First-principles data

## IrSF in No. 156, freestanding sheet, 1 ML
rVV10 results
remark: doubtful
conduction band minimum below the vacuum level: 4.03 eV

## CrRb<sub>2</sub>Cl<sub>4</sub>(100) in No. 139, d<sub>slab</sub> = 5.0 Å
hybrid DFT (HSE06) results
max. atomic spin moment m<sub>s</sub>: 3.597 μB

## CrZrB(001) in No. 129, d<sub>slab</sub> = 20.1 Å
SCAN+rVV10 results
surface energy per unit area: 1.97 J m⁻²

## MoV<sub>2</sub>Nb<sub>8</sub> in No. 12
DFT-PBEsol results
Θ<sub>D</sub> (elastic): 286.6 K

## TiHf<sub>2</sub>Mg<sub>3</sub>N<sub>6</sub>, thin (100)-oriented layer, ~13 Å thick, indexed on the ordered crystal's axes
PBEsol+DMFT results
max. long-lived d moment (PM state): 0.040 μB
maximum equal-time d-shell moment: 1.310 μB

## Pb<sub>4</sub>Au<sub>2</sub>Sr<sub>3</sub> in No. 12
DFT (r2SCAN) results
formation energy from the elements: -0.61 eV per atom

## LaScPt2Ge2 in P-3m1, (10-10) surface, 11.3 Å film
PET-OMat-S (machine-learned potential) results
surface energy per unit area: 1.48 J m⁻²

## Sc<sub>2</sub>GeO<sub>5</sub> in No. 15, point defect V<sub>O</sub><sup>0</sup> (site 5 of 8), 48-atom cell, chemical potentials of the pure elements
r2SCAN+rVV10 results
defect formation energy: 4.65 eV

## CsTlO2 in R-3m, (11-20) surface, 5.3 Å film
hybrid DFT (HSE06) results
mean nearest-neighbour distance: 2.293 Å
film thickness measured between the outermost atomic centers: 4.522 Å
minimum interatomic distance: 1.992 Å

## Al<sub>2</sub>Zr<sub>2</sub>Sc<sub>4</sub>SiC in No. 139
GAM results
cell volume per atom: 20.2 Å³/atom

## Al<sub>3</sub>V<sub>2</sub> in No. 83
DFT-PBEsol results
formation energy from the elements: -0.20 eV per atom

## AlPtHf(10-10) in No. 189, d<sub>slab</sub> = 6.1 Å
DFT (LDA) results
remark: doubtful: it includes the strain energy of another functional's geometry
surface energy per unit area: 2.39 J m⁻²

## Al<sub>2</sub>MgO<sub>4</sub> spinel in No. 227, point defect Sn<sub>Mg</sub>, 1 of 8 replaced
hybrid DFT (HSE06) results
lattice constant a: 8.149 Å
average distance from the impurity site to the 4 nearest atoms: 2.158 Å
relative change in volume per atom: 2.651 %

## AlGaRu<sub>4</sub>Sc<sub>2</sub> in No. 123, point defect Ga<sub>Al</sub><sup>0</sup>, 32-atom supercell
hybrid DFT (HSE06) results
average DOS within approximately ±0.4 eV of the Fermi level: 0.731 states/eV per atom

## Sn<sub>2</sub>ZnHf<sub>6</sub>, thin (10-10)-oriented layer, thickness: approx. 13 Å, indexing: ordered cell, substitution: Sb for outermost Sn
DFT (LDA) results
average DOS within approximately ±0.2 eV of the Fermi level: 0.947 states/eV per atom

## PtRu<sub>6</sub>(100) in No. 12, d<sub>slab</sub> = 4.4 Å
hybrid DFT (HSE06) results
theoretical energy gap: 0.00 eV